DFT results

Q: What does optB88-vdW on rev-vdW-DF2 geometries give for an ordered monolayer of the phosphonic acid C2H7O3P (R-PO(OH)2 → RPO3H* + H*, R = ethyl, H* on a surface anion) on bare Cu2O(111) (remark: not checked against measurements; a non-stoichiometric surface may be more stable; a small difference, which magnifies errors; at one density or more, not every molecule is bonded to the surface; at one density or more, protons moved, so the layer isn't quite the equation's product; at one density or more, includes a rearrangement of the surface)?
A: The reaction energy per added molecule (on going from 3.23 to 4.84 per nm², negative if favourable) is -1.9 eV.

Q: What does HSE06 give for interstitial oxygen in amorphous indium zinc oxide (In:Zn = 5:1) (site relaxing to a peroxide at q = 0, d(O–In) = 2.13, 2.21 Å on the first O and 2.14, 2.33, 2.63 Å on the second) (remark: a learned potential made the glass; not checked against measurements, and a related check on crystals missed; a single hole may be bound too weakly; one site in one model)?
A: The transition level below conduction band (0/-1) is -0.12 eV, the transition level below conduction band (-1/-2) is 0.87 eV, the transition level above valence band (0/-1) is 1.88 eV and the transition level above valence band (-1/-2) is 0.89 eV.

Task: estimate the r²SCAN-D4//ωB97X-D3(BJ) result for the gas-phase ion-pair formation e⁻ + Ni(OH)(acac) → Ni(acac)⁺ + OH⁻ + e⁻ (acac: acetylacetonato) (remark: not checked against measurements).
Answer: thermochemical threshold energy at 0 K 9.18 eV

Task: estimate the r²SCAN + T-matrix and Boltzmann transport result for substitutional Ga on the Si site in beta-silicon nitride (1E20 defects/cc, defect charge -1, free-carrier scattering off) (remark: this method missed its lab check on dopants that give free carriers; the defect's scattering is probably a little low; this method makes the pure crystal's conductivity far too high).
Answer: mean phonon-defect scattering rate from the force-constant change alone (2 THz) 0.18 ns⁻¹, mean phonon-defect scattering rate from the force-constant change alone (3 THz) 2.5 ns⁻¹, mean phonon-defect scattering rate from the force-constant change alone (4 THz) 4.0 ns⁻¹, mean phonon-defect scattering rate from the force-constant change alone (6 THz) 30 ns⁻¹, mean phonon-defect scattering rate from the force-constant change alone (8 THz) 90 ns⁻¹ and mean phonon-defect scattering rate from the force-constant change alone (12 THz) 86 ns⁻¹

Task: estimate the ωB97X-D3(BJ) result for gaseous RuOF2⁻ (doublet, anion of: difluorooxoruthenium).
Answer: harmonic wavenumber (mode 1 of 6 in ascending order) 136 cm-1, harmonic wavenumber (mode 2 of 6 in ascending order) 147 cm-1, harmonic wavenumber (mode 3 of 6 in ascending order) 204 cm-1, harmonic wavenumber (mode 4 of 6 in ascending order) 521 cm-1, harmonic wavenumber (mode 5 of 6 in ascending order) 532 cm-1 and harmonic wavenumber (mode 6 of 6 in ascending order) 1024 cm-1

Task: estimate the HSE06 on r²SCAN geometries result for an O atom (bonded to 4 Zn; 3.85 Å from the defect) at interstitial H (charge -1; as a hydroxyl; nearest metals In at 2.3 Å, Zn at 2.4 Å, Zn at 2.6 Å, In at 2.7 Å and Zn at 2.7 Å) in amorphous indium zinc oxide with an atomic In:Zn ratio of 1:3 (remark: such values missed their lab check; a learned potential made the glass; it may ionize in a larger cell; metals trap two of the electrons, and in HSE06 such forms are almost never as stable as charge +1).
Answer: quadrupole coupling C_Q of ¹⁷O -2.27 MHz

Q: What does HSE06 ΔSCF on r²SCAN geometries give for a Zn atom (neighbours O at 1.88, 1.88, 1.95 and 2.03 Å; nearest metal In at 2.96 Å; 3.88 Å from the defect) at interstitial H (charge +1; as a hydroxyl; nearest metals Zn at 2.4 Å, In at 2.6 Å, In at 2.7 Å, Ga at 2.9 Å and In at 3.4 Å) in low-density amorphous InGaZnO4 (5.53 g/cm³) (remark: not checked against measurements; a learned potential made the glass; includes a lasting rearrangement of the glass; without the cell's charged background, about 0.2 eV higher per unit of positive charge)?
A: The core-level Zn 2p binding-energy shift (relative to its element's mean in the defect-free film) is -0.26 eV.

Q: What does harmonic transition-state theory on r²SCAN+rVV10//rev-vdW-DF2 give for the reaction CH2* → CH* + H* on Si-terminated NiSi2(111) (remark: the same calculation in rev-vdW-DF2 missed its lab check on barriers)?
A: The log10 of the forward rate constant in s⁻¹ (200 °C) is -3.1, the log10 of the forward rate constant in s⁻¹ (300 °C) is -0.3, the log10 of the forward rate constant in s⁻¹ (400 °C) is 1.7 and the log10 of the backward rate constant in s⁻¹ (300 °C, per site at unit coverages) is 4.1.

Q: What does optB88-vdW//rev-vdW-DF2 give for the reaction Ir(acac)3* → Ir(CH3C(O)CHC(CH2)O)(acac)2* + H* on Si-terminated IrSi(011) (axes b < a < c) (acac: acetylacetonate) (remark: the same calculation in rev-vdW-DF2 missed its lab check; the barrier may be too low, as DFT didn't follow the whole path)?
A: The activation barrier from the adsorbed reactant is 1.31 eV and the energy of the transition state relative to the gas-phase reactant is -0.80 eV.

Q: What does optB88-vdW//rev-vdW-DF2 give for the reaction of adsorbed RuCl4 with adsorbed AlH2 to form adsorbed AlH2Cl and RuCl3 on Ru(0001) (remark: the same calculation in rev-vdW-DF2 missed its lab check; further bonds break past the saddle)?
A: The activation barrier from the separately adsorbed reactants is 0.39 eV.

Task: estimate the r²SCAN+rVV10 result for Si(OEt)4 adsorbed on bare Si(100), with buckled dimers (p(2×2)) (coverage 0.85 × 10¹⁴ cm⁻², molecular state) (remark: this method missed its lab check; at best metastable, as a reacted form is lower in r2SCAN+rVV10).
Answer: adsorption energy (negative if bound) -1.64 eV

Q: What does transition-state theory on HSE06-D3(BJ)//r²SCAN+rVV10 give for the reaction Ru(CO)3(tmm·H)* + H2 → RuH(CO)3* + tmm·H2 on methylated amorphous SiO2 (a model of SiOCH), with 2.8 Si-CH3 and 1.4 OH per nm², carrying the product of O-H* + Ru(tmm)(CO)3 → O-Ru(CO)3(tmm·H)* (1.45 nm² cell, gas at 10 Pa) (remark: not checked against measurements; one patch of a glass that a learned potential made; the precursor's own reaction is doubtful; the slab may have a lower form)?
A: The Arrhenius activation energy of the reaction from the adsorbed state (250 °C) is 1.09 eV, the log10 of the rate constant of the reaction from the adsorbed state in s⁻¹ (250 °C) is -0.2, the log10 of the reverse rate constant in s⁻¹ (250 °C) is -3.6, the Arrhenius activation energy of desorption of the gaseous product (250 °C) is 1.26 eV, the log10 of the rate constant of desorption of the gaseous product in s⁻¹ (250 °C) is 5.4 and the log10 of the reaction probability per collision (250 °C) is -12.9.